Computed values

A15 AuZr3 (Pm-3n) by LAK → largest atomic moment 0.25 μB, magnetisation 0.00 T, size of the spin polarisation at Fermi level 0.00 %, lead of parallel spins over the best other order -18 meV per magnetic atom
Mn3FeRh4PdHg3 (Pmm2) by r²SCAN → density 11.36 g/cm³, energy above competing phases 46 meV/atom, cohesive energy 3.73 eV/atom, states at Fermi level 0.58 per eV per atom
cubic barium metatantalate (Fm-3m) by r²SCAN → energy of formation -3.2 eV/atom
trigonal thulium copper zinc oxide (TmCuZn2O4) (P-3m1), (10-13)-oriented surface by r²SCAN → surface energy 1.2 J/m2
hexagonal scandium cobalt antimonide (Sc6CoSb2) (P-62m), elements: metals by r²SCAN → energy of the cheapest swap of two unlike atoms 1.46 eV
hexagonal aluminum carbide (AlC8) (P6/mmm) by r²SCAN → net moment 0.0 μB/atom
cubic Bi3O4Cl (I23) by HSE06 → calculated least direct gap 3.77 eV
La2IrTa3O12 (P-31m) by r2SCANh → calculated band gap 3.5 eV
trigonal calcium lead magnesium telluride (CaPbMgTe3) (P3m1), (01-11)-oriented surface by r2SCAN+rVV10 → surface energy 0.5 J/m2
trigonal copper oxide (Cu23O12) (P-3m1) by HSE06 → density 5.91 g/cm³, energy above competing phases 39 meV/atom
orthorhombic hafnium tantalum oxide (Hf2Ta2O9) (Ima2), start: r²SCAN by G₀W₀@r2SCAN → least direct gap by G0W0 from r2SCAN 4.47 eV, excess of the least direct gap over the band gap by G0W0 from r2SCAN 0.00 eV
rhombohedral strontium nitride bromide (R-3m) by r²SCAN → energy of formation -1.5 eV/atom